Calculated properties

The Sn–vacancy complex (Sn_{Hf}–v_{O}) in monoclinic hafnium dioxide (O site with 3 Hf ligands, mean bond length 2.08 Å, net spin moment 1 μB when the charge is +1 and 0 μB when it is 0) was studied in HSE06 + one-dimensional multiphonon theory (remark: one charge is never the lowest (negative U); the host also self-traps holes; such values missed their lab check badly, and real capture can be far faster), where its hole trapping cross-section at 300 K, direct multiphonon mechanism, trap charge 0 before capture equals 5.2e-20 cm², its hole trapping cross-section at 150 K, direct multiphonon mechanism, trap charge 0 before capture equals 5.8e-21 cm², its hole trapping cross-section at 450 K, direct multiphonon mechanism, trap charge 0 before capture equals 3.4e-19 cm², its hole trapping coefficient at 300 K via direct multiphonon emission, trap charge state 0 prior to capture equals 3.4e-13 cm³/s and its local Arrhenius activation energy of the cross-section for capturing a hole at charge 0, near 300 K equals 0.11 eV.
A carbon–silicon divacancy (v_{C}–v_{Si}) in 4H-silicon carbide in P6₃mc (hk pair with h on the Si sublattice and k on the C sublattice, net magnetic moment 1 μB when the charge is +1 and 2 μB when it is 0) was studied in DD-r²SCAN + one-dimensional multiphonon theory with HSE06 coupling (remark: the spin is unsure; may be a broken-symmetry spin state; other routes probably dominate; such values missed their lab check badly, and real capture can be far faster), where its hole trapping cross-section at 300 K, direct multiphonon mechanism, trap charge 0 before capture equals 6.9e-20 cm².